DFT results

Crystal, System, Theory, Remark, "Infrared intensity (per cell, field normal to the surface) [km/mol]"
low-cristobalite SiO2(101) (NH2 coverage: 4.9 nm⁻²), "band of the symmetric C-H stretch of CH3 bonded to Si (3 modes per cell) at the reacting site after the step N-H* + SiMe3(NMe2) → N-SiMe3* + HNMe2, 1.6 nm² cell", PBEsol, not checked against measurements; one of several forms of this termination; the product may have lower forms, 6.0
"Si(100)-(2×1), with one OH and one H on each dimer, and every OH on the same side of the row", "band of the bend of OH bonded to Si (3 modes per cell) at the reacting site before the step O-H* + HfCl4 → O-HfCl3* + HCl, 1.2 nm² cell", r2SCAN+rVV10, "not checked against measurements; this method's intensities are noisy on Si and Ge, and weak ones by twofold or more", 84